We ran rev-vdW-DF2 on the (11-20) surface of Sr2AuN (R-3m) (7.6 Å film) and found that its electron affinity is 2.62 eV.
When a (001)-oriented surface of TiV$_{3}$ (Cmcm) (film thickness 10.5 Å) is calculated with MVS, the density of states within about 0.2 eV of the Fermi level is 1.383 states/eV per atom.
We ran DFT-HSE06 on a neutral S vacancy (site 2 of 2) in Zn7S4Se3 (R3) (28-atom cell) and found that its mean outward shift of the defect site's first shell of neighbours is -0.211 Å and its largest shift of a host atom is 0.464 Å.
We ran DFT (LDA) on a (10-10)-oriented surface of Sc$_{2}$SiSe (R-3m) (film thickness 10.9 Å) and found that its calculated band gap is 0.00 eV.
We ran WC on Sr3SSe2 (Immm) and found that its lowest optical phonon at the zone centre (negative if imaginary) is 88.34 cm⁻¹.
When a neutral B interstitial in W3RhB3 (Cmcm) (42-atom cell) is calculated with DFT-r2SCAN, the density of states within about 0.4 eV of the Fermi level is 0.367 states/eV per atom.
When a (100) film of Y2NBi (about 11 Å thick (on the ordered crystal's own axes), with Al for the outermost Y) is calculated with DFT-r2SCAN, the work function is 3.78 eV.
We ran DFT-PBEsol on a (010)-oriented surface of CaLa$_{2}$ZrO$_{6}$ (P2$_{1}$/c) (film thickness 12.0 Å) and found that its electron affinity is 1.98 eV.
When a (100)-oriented surface of CsKPdH$_{4}$ (I-4m2) (film thickness 6.1 Å) is calculated with DFT-r2SCAN, the surface energy is 0.14 J/m².
When Lu$_{3}$ScNb$_{4}$Si$_{4}$ (I4mm) is calculated with DFT-PBEsol, the density of states within about 0.4 eV of the Fermi level is 0.769 states/eV per atom, the highest zone-centre vibration of the computed cell is 330.1 cm⁻¹ and the energy of mixing from ScNbSi and LuNbSi in the P4/nmm structure is 2.901 meV/atom.
When Y$_{3}$Mg$_{2}$Ga (C2/m) is calculated with DFT-PBEsol, the bulk modulus is 52 GPa.
When a (110)-oriented surface of IrCuO$_{4}$ (I4$_{1}$md) (film thickness 6.6 Å) is calculated with DFT-r2SCAN, the mean distance to the nearest neighbour is 1.828 Å, the distance between the film's outermost nuclei is 7.126 Å and the shortest distance between two atoms is 1.734 Å.
We ran DFT-HSE06 on a (100)-oriented surface of Pb$_{4}$SnSe$_{5}$ (C2/m) (film thickness 6.2 Å) and found that its electron affinity is 3.85 eV.
When cadmium on the tin site (Cd$_{\mathrm{Sn}}$) in NiAuSnSb (P3m1) (sublattice concentration 1/9) is calculated with DFT-HSE06 (remark: doubtful), the substitution energy is 0.13 eV.
We ran DFT-HSE06 on a (110)-oriented surface of Heusler TaCo$_{2}$Ga (film thickness 6.2 Å) and found that its calculated band gap is 0.00 eV.
When a neutral germanium vacancy (V$_{\mathrm{Ge}}$) (site 1 of 2) in La$_{5}$Ge$_{2}$Te (Fmmm) (32-atom supercell) is calculated with r2SCAN+SOC, the density of states within about 0.4 eV of the Fermi level is 1.122 states/eV per atom.
When a (10-11)-oriented surface of Ta$_{3}$C$_{2}$ (R-3c) (film thickness 9.0 Å) is calculated with DFT-PBEsol, the surface energy is 3.64 J/m².
When a (001)-oriented surface of CuSn$_{2}$ (Pnma) (film thickness 17.6 Å) is calculated with HISS+SOC, the density of states within about 0.2 eV of the Fermi level is 0.322 states/eV per atom.
We ran rVV10 on OsCl$_{4}$ (osmium(IV) chloride) (Cmmm) and found that its calculated widest gap near the Fermi level is 0.466 eV and its calculated gap between filled and empty levels is 0.466 eV.
We ran DFT-r2SCAN on a (10-11) surface slab of Al (aluminium) (approx. thickness 11 Å, Cu instead of the outermost Al) and found that its density of states within about 0.2 eV of the Fermi level is 0.355 states/eV per atom.
When Mg$_{2}$ZrRh$_{4}$Ge (P4/mmm) is calculated with DFT-r2SCAN, the density of states within about 0.4 eV of the Fermi level is 0.275 states/eV per atom.
When a (110)-oriented surface of TaMn$_{4}$Al$_{3}$ (P4/mmm) (film thickness 6.3 Å) is calculated with DFT-HSE06, the largest spin moment on one atom is 4.100 μB.
We ran DFT-r2SCAN on Fe$_{3}$Ge$_{2}$ (R-3m) (remark: doubtful) and found that its volume is 13.7 Å³ per atom.
When a (110)-oriented surface of Ti$_{2}$MoCu (Fm-3m) (film thickness 6.5 Å) is calculated with DFT-PBEsol, the calculated band gap is 0.00 eV.
We ran GAM on a (100)-oriented surface of CsTiSeS$_{2}$ (P-1) (film thickness 10.8 Å) and found that its electron affinity is 3.85 eV.
We ran BEEF-vdW on ScCo$_{2}$Zn (Cmcm) and found that its density of states within about 0.4 eV of the Fermi level is 1.042 states/eV per atom, its spin polarisation near the Fermi level is -22.69 % and its largest spin moment on one atom is 0.247 μB.
We ran DFT-r2SCAN on a (100)-oriented surface of InAu$_{2}$Sb (Pmmn) (film thickness 8.7 Å) and found that its work function is 4.47 eV.
We ran DFT-r2SCAN on vanadium incorporated on the tungsten sublattice in orthorhombic H1 K3 O1 S4 W1 (Pmn2₁) (1 out of 4) and found that its calculated widest gap near the Fermi level is 2.222 eV and its calculated gap between filled and empty levels is 0.236 eV.
We ran DFT-PBEsol on a (010)-oriented surface of La$_{6}$GeTe$_{5}$ (C2/m) (film thickness 6.7 Å) and found that its surface energy is 0.74 J/m².
When the (010) surface of Cs2SnHg2Te4 (C2/m) (7.0 Å film) is calculated with DFT-PBEsol, the electron affinity is 2.78 eV.
We ran DFT-HSE06 on a (11-20)-oriented surface of WMo$_{2}$Ru$_{3}$ (P-6m2) (film thickness 4.1 Å) (remark: doubtful: it includes the strain energy of another functional's geometry) and found that its surface energy is 2.85 J/m².
We ran DFT-HSE06 on MoSe$_{3}$ (molybdenum triselenide) (Cmcm) (remark: doubtful: it includes the strain energy of another functional's geometry) and found that its formation energy is 0.00 eV per atom.